First-principles data

Task: estimate the LAK with a full core hole on r²SCAN geometries result for an O atom (neighbours Ga at 1.82 Å (which has 4 O), Zn at 2.02 Å (5 O), In at 2.10 Å (6 O)) in a-InGaZnO4 (melt-quench model no. 5, without defects, 1 eV smearing, energy calibration from the experimental ZnO peak position) (remark: such values missed their lab check; a learned potential made the glass).
Answer: oxygen K-edge photoabsorption onset (defined by σ reaching 0.25 Mb) 531.67 eV, O K-edge XAS centroid (528–548 eV) 538.48 eV, X-ray absorption peak energy Ep (O K edge, 1st of 3 peaks) 533.6 eV, energy position of oxygen K-edge XANES peak 2 of 3 538.9 eV and E_peak (O K-edge absorption, peak 3 of 3) 543.0 eV